Simulation summary

| Crystal | Space group | Method | Remark | Result |
|---|---|---|---|---|
| TaSiAs | P4/nmm | r2SCAN+rVV10 | - | net magnetic moment μ 0.00 μ_B/atom |
| Na2Nd2Cu(BO3)3 | Ima2 | r²SCAN | 4f levels left out | calculated direct band gap 2.47 eV |
| LaFe9Si4 | I4/mcm | r²SCAN | - | enthalpy of formation -0.29 eV per atom |
| RhSn11Ge4O31F | Fmm2 | r²SCAN | - | modulus of elasticity in shear 99 GPa; elastic modulus (E) 256 GPa |
| HfAlSi(010) surface | Cmcm | r²SCAN | - | surface energy γ 1.36 J m⁻² |
| Bi3HfGeTa11O36 | P1 | r2SCANh | with spin-orbit coupling | energy above the convex hull of competing phases 46 meV atom⁻¹ |
| BiCu16Zn7AlGe7S32 | Cm | B3LYP | - | mass density 4.17 g/cm^3 |
| KAu2Sb2 | P4/nmm | r2SCAN+rVV10 | - | mass density 8.77 g/cm^3; energy above the convex hull of competing phases 21 meV atom⁻¹; cohesive energy per atom 3.12 eV per atom; total density of states (TDOS) at E_F 0.32 per eV per atom |